DFT results

P-4m2 Si3Ge with 7.5×10²⁰ Ga atoms/cm³ occupying 2.08% of the Si positions, ordered alloy, periodic array of neutral dopants, site beside 2 Si and 2 Ge, at the undoped r2SCAN lattice, site symmetry mm2, no spin-orbit coupling by TASK on r²SCAN geometries (remark: the same calculation in HSE06 missed its lab check; another form is close in energy, and other methods may prefer it) → calculated change in the band gap (undoped host with as many holes in jellium) 0.017 eV, optical effective mass (undoped host with as many holes in jellium) 0.316 m_e, unscreened plasma energy (undoped host with as many holes in jellium) 1.81 eV
freestanding (101)-oriented HfO2 thin film 8 cation layers thick, cut from the ferroelectric orthorhombic Pca2_1 phase, polar axis ∥ c, biaxial strain ε = +3%, 1 × (OH⁻ on the +P face, H⁺ on the −P face) added per 39 Å² surface cell by r²SCAN+rVV10 (remark: not checked against measurements) → mean cation Bader charge in cation layer 7 (counted from the polarization's positive face) 2.66 e, mean cation Bader charge in cation layer 8 (counted from the polarization's positive face) 2.59 e
isolated slab with 10 metal-atom layers built from bulk P21/c ZrO2 in the (-101) orientation, nothing adsorbed on either face by r²SCAN on r²SCAN+rVV10 geometries (remark: not checked against measurements) → surface energy (mean of both faces) 1.5 J/m2, energy relative to the bulk monoclinic (P21/c) phase 323.2 meV per cation, magnitude of the difference between its faces' vacuum levels 0.00 eV
formation of OH* and H* from H2O* on the Ru(0001) slab with EtCp preadsorbed at a surface density of 1.9 nm⁻², lateral cell area: 1.59 nm² by r²SCAN+rVV10//rev-vdW-DF2 (remark: the same calculation in rev-vdW-DF2 missed its lab check on clean surfaces' barriers) → activation barrier from the adsorbed reactant 0.63 eV, reverse activation barrier from the separately adsorbed products 1.26 eV
amorphous oxide of In and Zn in the atomic ratio 1:2, Zn atom (neighbours O at 1.90, 1.91 and 2.06 Å; nearest metal Zn at 2.86 Å; 1.9 Å from the defect) at an O vacancy (charge +1; the missing O was bonded to 1 In and 2 Zn; nearest metals Zn at 1.9 Å, In at 2.0 Å, Zn at 2.9 Å, Zn at 3.3 Å and Zn at 3.4 Å) by LAK on r²SCAN geometries (remark: not checked against measurements; a learned potential made the glass; it may ionize in a larger cell; the isotropic part lacks core polarization; this form is never the stable one in HSE06) → isotropic ⁶⁷Zn hyperfine coupling 96.0 MHz, principal ⁶⁷Zn hyperfine value (smallest in size) 87.0 MHz, principal ⁶⁷Zn hyperfine value (middle in size) 93.0 MHz, principal ⁶⁷Zn hyperfine value (largest in size) 108 MHz
gas-phase reaction GaI3 + NH3 → GaI2(NH2) + HI by CCSD(T)//PBE0-D3(BJ) (remark: not checked against measurements) → reaction enthalpy at 298 K 75.9 kJ/mol
wurtzite AlN with In on 33.3% of the cation sites, (0001) film at -2% biaxial strain, one quasi-random Al32In16N48 cell, single domain by r²SCAN+rVV10 (remark: not checked against measurements) → elastic constant C11 355 GPa, elastic constant C12 155 GPa, elastic constant C13 111 GPa, elastic constant C33 379 GPa, elastic constant C44 83 GPa
the gas-phase dissociative ionization e⁻ + MoOClBr → MoClBr⁺ + O + 2 e⁻ by r²SCAN-D4//ωB97X-D3(BJ) (remark: not checked against measurements) → thermochemical threshold energy at 0 K 15.17 eV
gas-phase reaction InMe3(py) → InMe3 + pyridine, py: pyridine by CCSD(T)//PBE0-D3(BJ) → bond dissociation enthalpy at 298 K 74.5 kJ/mol
GaAs (F-43m), coherent twin boundary on (111), a rotation twin, under 3% tensile strain along the plane's normal, counting the work against that constant stress, repeated every 34 Å by TASK on r²SCAN geometries (remark: not checked against measurements) → calculated band gap without the fault 1.305 eV
HfN (Fm-3m, No. 225), manganese impurity atoms dissolved, rich limits from the elemental reference phases or the onset of spontaneous vacancy formation, neglecting secondary compound phases by RPBE on r²SCAN geometries (remark: the same calculation in r2SCAN missed its lab check) → equilibrium activation energy of diffusion by Hf vacancies, from its most stable site (Hf-rich) 3.92 eV, equilibrium activation energy of diffusion by N vacancies, from its most stable site (Hf-rich) 4.14 eV, equilibrium activation energy of diffusion by Hf vacancies, from its most stable site (N-rich) 3.15 eV, equilibrium activation energy of diffusion by N vacancies, from its most stable site (N-rich) 6.44 eV
amorphous In-Ga-Zn oxide (In:Ga:Zn = 10:1:1), O atom (bonded to 2 In and 1 Ga; 3.22 Å from the defect) at interstitial H (charge +1; as a hydroxyl; nearest metals In at 2.5 Å, In at 2.7 Å, Zn at 2.7 Å, In at 2.9 Å and In at 3.1 Å) by r²SCAN (remark: not checked against measurements; a learned potential made the glass; without the cell's charged background, about 0.2 eV higher per unit of positive charge; with the core hole its sign may differ) → initial-state O 1s binding-energy shift (relative to its element's mean in the defect-free film) -0.07 eV, initial-state O 1s binding-energy shift (relative to the same atom without the defect) 0.03 eV
aqueous VO(OH)2-OVO(OH)2 + HF reaction (V–O cleavage, V2O5 cluster model), 3 additional explicit H₂O, etchant at 1 mol L⁻¹, path starting with binding of the new group at the metal center by r²SCAN-D4/SMD//B3LYP-D4 (remark: this method missed its lab check; includes the metal's uptake of water; the metal may hold too few waters; forms with a further bridge, which can be much lower, were left out) → Gibbs energy of the reactant complex relative to the separated reactants (25 °C) 21.7 kJ/mol, Gibbs energy of the first transition state relative to the separated reactants (V-F forms, 25 °C) 27.5 kJ/mol, Gibbs energy of the intermediate relative to the separated reactants (with the bond whole and a new group other than water on the metal, 25 °C) -9.5 kJ/mol, Gibbs energy of the second transition state relative to the separated reactants (V-O breaks, 25 °C) 49.5 kJ/mol, Gibbs energy of the product complex relative to the separated reactants (25 °C) 19.0 kJ/mol
C54 TiSi2 (Fddd), He migration by the interstitial mechanism, path: the lowest for long-range travel by r²SCAN (remark: a rival form or path lies close; not checked against measurements) → lowest principal value of the saddle's elastic dipole less the ground state's orientation average (positive if it expands the crystal) -2.9 eV, middle principal value of the saddle's elastic dipole less the ground state's orientation average (positive if it expands the crystal) 1.4 eV, highest principal value of the saddle's elastic dipole less the ground state's orientation average (positive if it expands the crystal) 5.3 eV
gas-phase reaction TaCl4(OEt) → TaCl3(OEt) + Cl by PBE0-D3(BJ) → bond dissociation enthalpy at 298 K 378.3 kJ/mol, reaction entropy at 298 K and 1 bar 141 J/(mol K)
Si(100)-(2×1), with one H on each dimer atom, etch step F2(g) → F (on a further Si) + F (on the site's own Si), with the surface's Si-Si (the named bond) parted (the first reaction of F2 near the Si-Si back bond of (*O)(*Si)(*SiH)SiH; O inserted in one of its back bonds), 1.18 nm² cell by r²SCAN+rVV10 (remark: this method missed its lab check on barriers; another bond may react more easily; no saddle was found) → activation barrier (from the start of the path) 0.00 eV